[one-shot HSE06 on r²SCAN+rVV10 orbitals and geometries] a free-standing (101) film of 4 cation layers cut from anatase (I41/amd) TiO2, 2×1 cell, with 1 × (O replaced by 2 F) on each face per 39 Å² cell (remark: not checked against measurements; these methods wrongly put other TiO2 phases below rutile): energy relative to the bulk rutile (P42/mnm) phase and free HF and H2O at 0 K = -82.5 meV per cation, energy of the crystal that it was cut from relative to the bulk rutile (P42/mnm) phase = -90.5 meV per cation